Simulation summary

otherwise hydrogen-covered silicon (110) face, band of the antisymmetric Si-Cl stretch of Cl bonded to Si (one mode per cell) at the reacting site after the step SiH2Cl2(g) → SiHCl2* + H* (at two bonded surface atoms (bare Ge and bare Ge)), slab model with a cell area of 1.3 nm² by r2SCAN+rVV10 (remark: not checked against measurements; this method's intensities are noisy on Si and Ge, and weak ones by twofold or more; the product may have lower forms) => infrared intensity (per cell, field normal to the surface) 0.0 km/mol
amorphous InGaZnO$_4$ with a low mass density of 4.75 g cm⁻³, Ga atom (neighbours O at 1.79, 1.82, 1.82 and 1.92 Å; nearest metal Zn at 2.94 Å; 2.55 Å from the defect) at interstitial H (charge +1; as a hydroxyl; nearest metals Ga at 2.6 Å, In at 2.8 Å, Ga at 2.9 Å, Zn at 3.0 Å and Zn at 3.4 Å) by LAK on r2SCAN geometries (remark: such values missed their lab check; a learned potential made the glass) => quadrupole coupling C_Q of ⁷¹Ga 25.0 MHz, field-gradient asymmetry η 0.18
Cl-covered Si$_{0.5}$Ge$_{0.5}$(001)-(2×1) under −2.0% epitaxial strain, commensurate with Si, reaction SiCl2(g) + Cl* → SiCl3* (insertion in a surface bond) at a surface Si atom, 2.36 nm² simulation cell by ωB97M-V//r2SCAN+rVV10 with a CCSD(T) cluster correction (remark: not checked against measurements; one random arrangement of the alloy) => adsorption energy before reaction (negative if bound) -0.32 eV, reaction energy (from the separated reactants to the product) -1.66 eV
cyclo[CCH$_2$CHCHCHCHCH$_2$CH] adsorbate on the Al-terminated θ-CuAl$_2$(001) facet by rev-vdW-DF2 (remark: this method missed its lab check) => formation energy (against CH4(g) and H2(g)) 8.29 eV
a-In–Ga–Zn–O with cation ratio In:Ga:Zn = 1:3:2, Ga atom (neighbours O at 1.83, 1.84, 1.88 and 1.88 Å; nearest metal Zn at 2.85 Å), undefected host, quenched structure no. 1 by HSE06 ΔSCF on r2SCAN geometries (remark: not checked against measurements; a learned potential made the glass) => core-level Ga 2p binding-energy shift (relative to its element's mean in the defect-free film) 0.12 eV
uncovered (111) face of rhodium, C atom (bonded to H, 2 C and Co; one of 5 alike) of intact adsorbed CoCp(CO)2, adsorption density 1.01 nm⁻² by RPBE ΔSCF on r2SCAN+rVV10 geometries (remark: not checked against measurements; at best metastable, as a reacted form is lower) => core-level C 1s binding-energy shift (relative to C bonded to H, 2 C and Co in gaseous CoCp(CO)2, after adding the adsorbate-free surface's work function) -1.82 eV
C in place of one Ti atom 4.7 Å below the Si-terminated C54-TiSi2(111) surface, axes a < b < c, C relaxes off the site by r2SCAN+rVV10 on rescaled rev-vdW-DF2 geometries (remark: the same calculation in rev-vdW-DF2 missed its lab check on pure metals; the clean surface is partly reconstructed; metastable, as a structure with a displaced host atom lies lower) => substitution energy (C taken from gaseous CH4 minus 2 H2, Ti returned to solid Ti) 6.61 eV
TaSiAs [P4/nmm], r2SCAN structure by PBEsol + Boltzmann transport with a constant mean free path (remark: the same calculation in r2SCAN missed its lab check; the mean Hall coefficient's sign depends on the scattering that is assumed) => ordinary weak-field Hall coefficient at 295 K (negative if electron-like) (field along a) -0.725 ×10⁻¹⁰ m³/C, ordinary weak-field Hall coefficient at 295 K (negative if electron-like) (field along c) 15.7 ×10⁻¹⁰ m³/C, ordinary weak-field Hall coefficient at 295 K (negative if electron-like) (averaged over directions) 4.74 ×10⁻¹⁰ m³/C
single gas-phase pair of neutral Li and Ta atoms, lowest electronic state found, relative to the separated-atom limit by scalar-relativistic PBE0 (remark: not checked against measurements; lacks spin-orbit coupling, which matters here) => interaction energy (1.3 Å apart) 8.103 eV, interaction energy (1.4 Å apart) 5.560 eV, interaction energy (1.5 Å apart) 3.973 eV, interaction energy (1.6 Å apart) 2.949 eV, interaction energy (1.8 Å apart) 1.076 eV, interaction energy (2 Å apart) -0.082 eV
4H-CSi, Li$_\text{C}$, 2a site, CN = 4 (Si), d$_{avg}$ = 1.89 Å by G₀W₀@r2SCAN + r2SCAN relaxation energies (remark: an unsure finite-size correction; the host's gap may be too narrow; not converged with the cell's size; not checked against measurements) => transition level above valence band (+3/+2) 1.39 eV
tetragonal P4mm PbZr$_{0.5}$Ti$_{0.5}$O$_3$(001) ferroelectric capacitor with Ag(001) electrodes under short-circuit boundary conditions, 17 cation planes thick, ending in PbO, ordered alloy, fcc Ag strained to fit the film, single domain by PBEsol on r2SCAN+rVV10 geometries (remark: the same calculation in r2SCAN+rVV10 missed its lab check; an interface reacted; includes any change in the interface's bonding) => change in the electron barrier on polarization switching (pointing away from the electrode minus toward it) 0.35 eV
β-Si$_3$N$_4$(0001) with surface densities of 6.0 nm⁻² for NH$_2$ and 6.0 nm⁻² for NH, band of the antisymmetric C-H stretch of CH3 bonded to N (the lower in wavenumber of 2 such; 2 modes per cell) at the reacting site after the step N-H* + Hf(NEtMe)4 → N-Hf(NEtMe)3* + HNEtMe, slab model with a cell area of 1.5 nm² by r2SCAN+rVV10 (remark: the product may have lower forms) => mean length of the stretching bonds 1.102 Å, Cartesian force constant between the bond's two atoms (along the bond) 27.0 eV/Å²